Task: estimate the rVV10 result for Ir4S3OCl4 (space group P3m1) (remark: doubtful: the cell and its end members may not have kept one structure).
Answer: IrSCl–IrOCl mixing energy (P3m1 endmembers as reference) 9.169 meV atom⁻¹

Task: estimate the rVV10 result for Ir4SO3Cl4 (space group P3m1) (remark: doubtful: the cell and its end members may not have kept one structure).
Answer: IrSCl–IrOCl mixing energy (P3m1 endmembers as reference) 13.77 meV atom⁻¹